Calculations on the (110) surface plane of InCuTiMg (space group P4mm) (film 6.4 angstroms in thickness) with r2SCAN+rVV10 yield a calculated band gap of 0.0 eV.